Calculated properties

Sc4HfCo5 (space group P4/mmm) by r2SCAN -> calculated band gap 0.00 eV
SnH4 (space group C2/c) by rev-vdW-DF2 -> crystallographic density Dx 2.56 g/cm3, E_compound − E_competing phases 276 meV per atom
Al₂HfO₅ (space group Cmcm), point defect Asᵢ by r²SCAN, against HSE06's band edges -> donor ionisation energy (EC − ED) 2.54 eV, EA − EV 4.28 eV, deepest defect level measured from the nearest band edge 3.22 eV
Ni16ScTi7O32 (space group P-43m) by HSE06 (remark: the magnetic order is undecided) -> maximum atomic magnetic moment μ_max 1.71 Bohr magnetons, μ0M 0.02 T, energy by which FM order is favored over the best competing order -2 meV per magnetic atom
Nb₃WMo₆ (space group P2₁/m), (010) slab by r2SCAN -> γ_surf 2.92 J m-2
NaHo9Si6O26 (space group P3) by r2SCAN (remark: 4f moments left out) -> magnetic moment per atom 0.00 μB/atom
Ca₃Au₂Bi₂ (space group Cmmm), (041) slab by r²SCAN+rVV10 -> γ_surf 0.82 J m-2
Cd2ZnTe2Se (space group Cc) by r²SCAN+rVV10 -> volume 30.1 A^3/atom